First-principles data

Calculations on wurtzite-type AlN with gadolinium substituted on 33.3% of the cation sites ((0001) film, +3% biaxial strain, one Al32Gd16N48 SQS, single-domain) with r2SCAN+rVV10 (remark: not checked against measurements) yield an elastic constant C11 of 221 GPa, an elastic constant C12 of 106 GPa, an elastic constant C13 of 108 GPa, an elastic constant C33 of 212 GPa and an elastic constant C44 of 84 GPa.